Formula & Symmetry & Functional & Result & experimental value \\
\hline
ZrO$_{2}$ & P2$_{1}$/m & r2SCAN & energy of formation -3.68 eV per atom & ZrO2 (baddeleyite, P21/c): formation enthalpy = -1097.5 kJ/mol (298.15 K) \\
Bi(SO$_{3}$)F & P2$_{1}$/m & r²SCAN+rVV10 & electrons' distance to the next band at their edge 0.39 eV; holes' least distance to the next band, among the states near their edge 0.00 eV; hole mass in the lightest direction 1.30 mₑ; hole mass in the heaviest direction 9.46 mₑ; distance from the holes' edge to the other spin's 0.00 eV; holes' distance to the next band at their edge 0.34 eV & - \\